Simulation summary

Pb₂TeS in P4/mmm by revTPSS => enthalpy of mixing ΔH_mix from the Fm3̄m end members PbTe and PbS 87.82 meV per atom
Pb₄TeS₃ in Pm3̄m by PBE (remark: doubtful: it includes the strain energy of another functional's geometry) => enthalpy of mixing ΔH_mix from the Fm3̄m end members PbTe and PbS 70.16 meV per atom